First-principles data

Calculations on triclinic ordered GaSbTe2.5Se0.5 (space group No. 1) with PBEsol yield an average electron effective mass of 0.39 m0.

Calculations on NbV2Ge6 (space group C222) with PBEsol yield a DOS within ~0.2 eV of EF of 0.564 states/eV per atom.